DFT results

We ran PET-MAD-S 1.6 (machine-learned potential) on tetragonal GaAl2PAs2 [I-4m2, No. 119] and found that its bulk modulus B0 is 70 GPa.
When monoclinic Zr4Ti2AgIn [Pm, No. 6] is calculated with DFT-PBEsol, the bulk modulus B0 is 113 GPa.
We ran DFT-PBEsol on rhombohedral SrThCl6 [R-3, No. 148] and found that its bulk modulus B0 is 8 GPa.
We ran DFT-PBEsol on trigonal Pt2PdAu3 [P-3m1, No. 164] and found that its bulk modulus B0 is 216 GPa.